GaYGeO5 (space group Pbam), nonmagnetic calculation / r²SCAN / density: 5.90 g cm⁻³ / E_coh per atom: 5.76 eV per atom
Ga2InRbCs (space group I4/mmm) / r²SCAN / density: 4.59 g cm⁻³ / E_coh per atom: 2.13 eV per atom
InMn2O4 (space group Imma) / r2SCAN+rVV10 / density: 5.73 g cm⁻³ / E_coh per atom: 4.96 eV per atom
spinel CdY2Se4 / r2SCAN+rVV10 / density: 5.05 g cm⁻³ / E_compound − E_competing phases: 3 meV per atom / E_coh per atom: 4.74 eV per atom
MoPt2-type Pt2W / r²SCAN / density: 20.95 g cm⁻³ / E_compound − E_competing phases: -87 meV per atom / E_coh per atom: 6.79 eV per atom / density of states at the Fermi energy: 0.55 per eV per atom
LuCuSi (space group P63/mmc) / r²SCAN / density: 8.44 g cm⁻³ / E_compound − E_competing phases: 20 meV per atom / E_coh per atom: 4.97 eV per atom / density of states at the Fermi energy: 0.37 per eV per atom
P2HCl2F3 (space group P1) / r2SCAN+D4 / density: 1.91 g cm⁻³ / E_compound − E_competing phases: 109 meV per atom
europium telluride (space group P63/mmc) / r2SCAN+D3 / density: 6.59 g cm⁻³ / E_compound − E_competing phases: 71 meV per atom / density of states at the Fermi energy: 0.12 per eV per atom [experimental value: EuTe (Fm-3m): density = 6.461 g/cm³]
iron disilicide (space group C2/m) / r²SCAN / density: 5.15 g cm⁻³ / E_compound − E_competing phases: 136 meV per atom / E_coh per atom: 4.81 eV per atom / density of states at the Fermi energy: 0.33 per eV per atom [experimental value: FeSi2 (β, orthorhombic, Cmce): density = 4.93 g/cm³ (X-ray)]
Bi2Mn (space group I4/mcm) / r2SCAN+rVV10 / density: 10.59 g cm⁻³ / E_compound − E_competing phases: 99 meV per atom / E_coh per atom: 2.79 eV per atom / density of states at the Fermi energy: 0.48 per eV per atom
RhPt2Si (space group C2/m) / r²SCAN / density: 15.13 g cm⁻³ / E_compound − E_competing phases: 24 meV per atom / E_coh per atom: 5.92 eV per atom / density of states at the Fermi energy: 0.74 per eV per atom
Ca2ThP2 (space group R-3m) / r2SCAN+rVV10 / density: 4.16 g cm⁻³ / E_coh per atom: 4.88 eV per atom / density of states at the Fermi energy: 0.432 per eV per atom
WSeF4 (space group I4mm) / r2SCAN+D4 / density: 4.76 g cm⁻³ / E_compound − E_competing phases: 102 meV per atom
BaNaSb (space group P4/nmm) / r²SCAN / density: 4.39 g cm⁻³ / E_compound − E_competing phases: 21 meV per atom / E_coh per atom: 2.94 eV per atom
NiAs-type PtSn (space group P63/mmc) / r²SCAN / density: 12.84 g cm⁻³ / E_compound − E_competing phases: -103 meV per atom / E_coh per atom: 5.08 eV per atom / density of states at the Fermi energy: 0.34 per eV per atom [experimental value: density = 13.18 g/cm³ (niggliite, nickeline group)]
Na3LiPt2S6 (space group C2/m) / GGA-PBE / density: 4.81 g cm⁻³ / E_coh per atom: 3.63 eV per atom
Be3Co4P (space group I4/mmm) / r²SCAN / density: 6.98 g cm⁻³ / E_compound − E_competing phases: -24 meV per atom / E_coh per atom: 4.60 eV per atom / density of states at the Fermi energy: 0.19 per eV per atom
Zn2Ni3NbSb3 (space group Imm2) / GGA-PBE / density: 7.91 g cm⁻³ / E_compound − E_competing phases: -1 meV per atom / E_coh per atom: 3.77 eV per atom / density of states at the Fermi energy: 0.09 per eV per atom
TaInCa2O6 (space group P21/c) / r²SCAN / density: 6.28 g cm⁻³ / E_compound − E_competing phases: -12 meV per atom / E_coh per atom: 6.14 eV per atom
CsCl-type RhGd / GGA-PBE / density: 10.41 g cm⁻³ / E_coh per atom: 5.47 eV per atom / density of states at the Fermi energy: 0.57 per eV per atom
Ir3CaB2 (space group P6/mmm) / GGA-PBE / density: 13.11 g cm⁻³ / E_coh per atom: 6.64 eV per atom / density of states at the Fermi energy: 0.17 per eV per atom
Ti3LiO5 (space group Cm) / r²SCAN / density: 4.42 g cm⁻³ / E_coh per atom: 6.33 eV per atom / density of states at the Fermi energy: 0.259 per eV per atom
Fe4BaO7 (space group Pmmn) / r2SCAN+U / density: 4.90 g cm⁻³
LiGe2BN4 (space group Pc) / r²SCAN / density: 4.92 g cm⁻³ / E_compound − E_competing phases: 144 meV per atom / E_coh per atom: 4.88 eV per atom